Mg6CuIn (#139) was studied in r²SCAN, where its nearest-neighbour bond length d(Mg–Cu) equals 2.92 Å, its nearest-neighbour bond length d(Mg–In) equals 2.92 Å and its Mg–Mg nearest-neighbor distance equals 3.13 Å.
FrHgCmSe3 (#63) was studied in r²SCAN+rVV10 shifted to the HSE06 gap, where its n(0) equals 2.47, its electronic part of the relative permittivity (εel) equals 6.09, its n at 589 nm equals 2.71, its birefringence in the long-wavelength limit equals 0.196, its Δn(589 nm) equals 0.279 and its photon energy hν at the 1 per micron onset of direct absorption equals 2.30 eV.
Within r²SCAN, Mg5ZnGa2 (P63/mmc) is found to have a ħω_p (intraband, unscreened) of 4.71 eV, a lowest unscreened intraband plasma energy over electric-field directions of 3.89 eV, an energy of the lowest plasmon mode of 12.13 eV, a −Re(ε)/Im(ε) at a wavelength of 633 nm of 0.13, a solar energy absorption of an opaque layer of 31 % and a luminous transmittance of a 10 nm thick film of 7 %.
Within r²SCAN, Sr2Pt (#225) is found to have a L* of 87, an a* (CIELAB colour) of -15, a CIELAB b* of 23 and a chroma (C*ab) of 27.
NdGaO3 (#62) was studied in r²SCAN, where its formation energy from the elements equals -2.93 eV per atom.
Within r²SCAN, Ni3Pt3Sn2 (#47) is found to have a formation energy from the elements of -0.30 eV per atom.
Pd6In2Te (#189) was studied in r²SCAN (remark: metallic, and in good metals electrons carry most of the heat), where its ratio of bulk modulus to shear modulus equals 4.30, its longitudinal wave velocity equals 3.97 km s⁻¹, its transverse sound velocity equals 1.67 km s⁻¹, its Debye sound velocity vD equals 1.89 km s⁻¹, its Debye temperature equals 218 K and its lower limit of lattice thermal conductivity equals 0.61 W/(m·K).
C5H8FNO2 (#19) was studied in HSE, where its calculated band-gap energy equals 6.97 eV.
Within r²SCAN, Hf5NiSn3 (#193) is found to have a volume-normalised absorption cross-section of a small spherical particle in water over 400–700 nm of 13 μm²/μm³ and a volume-normalised absorption cross-section of a small spherical particle in water over 700–1350 nm of 6.6 μm²/μm³.
Rb3(B12H12)Br (R-3m) was studied in r²SCAN, where its formation energy from the elements equals -0.53 eV per atom.
Within r²SCAN+U, Ag2CoF4 (Pbca) is found to have a mean Bader effective charge QB of Ag of 0.78 e, a mean Bader effective charge QB of Co of 1.54 e and a mean Bader effective charge QB of F of -0.77 e.
TiF (#166) was studied in r²SCAN+U+rVV10, where its calculated band-gap energy equals 0.00 eV.